Calculated properties

We ran r²SCAN molecular dynamics on the recoil ejection of Ti from the surface of fluorinated anatase TiO2(001), with 4.7 terminal F per nm² (kick along the outward normal to the Ti atom, which has 5 Ti-O bonds to the surface and lies 1.67 Å below the highest atom, 1.28 nm² cell at 0 K, one trajectory after a recoil of 15.93 eV, the departing fragment being the kicked atoms with any ligands that hung on them, less any that have broken away) and found that its peak force opposing the fragment's departure is 7.81 eV/Å and its Δz of the departing fragment at the maximum restoring force is 1.78 angstrom.
When the recoil ejection of HfBr3 from the surface of a-HfO₂ with OH at 6.7 per nm², then bromine-substituted (Br for OH, 6.7 per nm²) (Hf at z_top − 2.07 Å (z_top = highest atom), HfBr₃ kicked as one unit along the outward normal with its shared ligands, bonded to the surface via 2 Hf-O and 1 Br-Hf, A = 1.19 nm², T = 0 K, 10.58 eV recoil, single trajectory, fragment = kicked atoms + ligands that went with them − any that came off) is calculated with r²SCAN molecular dynamics (remark: a learned potential made the glass), the peak force opposing the fragment's departure is 4.44 eV/Å and the Δz of the departing fragment at the maximum restoring force is 0.56 angstrom.
When the recoil ejection of ZnCl from the surface of (10-10) surface of wurtzite ZnO, originally clean, then Cl-substituted (O replaced by 2 Cl, 0.7 per nm²) (outward-normal kick to the whole ZnCl group incl. shared ligands, 2 Zn-O, 1 Zn-Cl and 1 Cl-Zn bonds to the surface, Zn 1.71 Å below the highest atom, 1.34 nm² cell, 0 K, one trajectory, 7.225 eV recoil, departing fragment = kicked atoms plus ligands that stayed on them, minus any that broke away) is calculated with r²SCAN molecular dynamics (remark: may be off, as the trajectory didn't conserve energy well), the peak force opposing the fragment's departure is 3.23 eV/Å and the Δz of the departing fragment at the maximum restoring force is 0.81 angstrom.
We ran r²SCAN molecular dynamics on the recoil ejection of Zr from the surface of (001)-oriented fluorinated monoclinic ZrO₂ with 7.5 bridging F per nm² (kick along the outward normal to the Zr atom, which has 4 Zr-O and 2 Zr-F bonds to the surface and lies 1.14 Å below the highest atom, 1.07 nm² cell at 0 K, one trajectory after a recoil of 13.94 eV, the departing fragment being the kicked atoms with any ligands that hung on them, less any that have broken away) and found that its peak force opposing the fragment's departure is 6.29 eV/Å and its Δz of the departing fragment at the maximum restoring force is 0.52 angstrom.